Calculated properties

Within r²SCAN+rVV10, a shorted capacitor of polar (Pca21) Hf0.5Zr0.5O2 (111) between Ru(0001) electrodes (6 cation planes thick, ordered alloy, hcp Ru strained to fit the film, abrupt single-domain model, polarization counted from cubic fluorite, with Sn in place of all the outermost cations at its top interface, polarized toward the top interface, at the interface that the polarization points away from) (remark: not checked against measurements) is found to have an areal density of contacts from the film's O to the electrode's Ru of 11.0 per nm², a shortest length of contacts from the film's O to the electrode's Ru of 1.98 Å, a mean length of contacts from the film's O to the electrode's Ru of 2.18 Å, an areal density of contacts from the film's Zr to the electrode's Ru of 17.7 per nm², a shortest length of contacts from the film's Zr to the electrode's Ru of 2.95 Å and a mean length of contacts from the film's Zr to the electrode's Ru of 3.44 Å.